Simulation summary

compound  symmetry  case  functional  remark  substitution energy [eV]
rhombohedral Zr2V3Fe  R-3m, rhombohedral  Mo_Zr center, 1/8 substitution  GGA-PBEsol  -  0.3
trigonal Cu2Al3  P-3m1, trigonal  Hg_Al center (11-fold site), (0001)-oriented, in-plane biaxial strain of +1.6%, 1 of 27 sites doped  LDA  doubtful: it includes the strain energy of another functional's geometry  0.1
alpha-AlF3  R-3c  Ni substituting for Al, 1 in 8  GGA-PBEsol  -  8.8
rocksalt AgCl  -  Cd_Ag center, 1/16 substitution  GGA-PBEsol  doubtful  -0.1
orthorhombic ReAl6  Cmcm, orthorhombic  Sn_Al center (site 2 of 3), 1/24 substitution  PET-MAD-S 1.6 (machine-learned potential)  -  1.0
Sn2GeSi5  R3m  As substituting for Si (site 5 of 5), 1 in 20  LDA  -  0.3
fcc Ir  Fm-3m  Cu substituting for Ir, 1 in 27  PW91  doubtful: it includes the strain energy of another functional's geometry  0.7
rhombohedral TiNbC2  R-3m, rhombohedral  N_C center, 1/14 substitution  r2SCAN+rVV10  doubtful: it includes the strain energy of another functional's geometry  -1.6